DFT results

Compound & Space group & Method & Unit cell dimension a [Å] & b [Å] & c-axis lattice parameter [Å] \\
\hline
Ta2AgCuAl2 & Pm & DFT (r2SCAN) & 5.044 & 8.208 & 5.103 \\